Simulation summary

We ran SevenNet-0 (machine-learned potential) on Al2Co [Cmmm] (remark: doubtful: it relaxed to a cell whose proportions differ from the given one's by over 8%; without LO-TO splitting) and found that its highest-frequency Γ mode without LO–TO splitting is 388 1/cm.
When zinc blende AlP [F-43m] (biaxial ε_∥ = +2.4%, (110) plane) is calculated with GFN1-xTB (tight binding) (remark: without LO-TO splitting), the highest-frequency Γ mode without LO–TO splitting is 358 1/cm. Experiment gives unstrained AlP (F-43m) a zone-centre TO phonon of 54.6 meV (300 K).